Computed values

Formula, Symmetry, Functional, Atomic volume [A^3/atom]
Zr₈Fe₃Pt, "C222, #21", MACE-MPA-0 (machine-learned potential), 19.3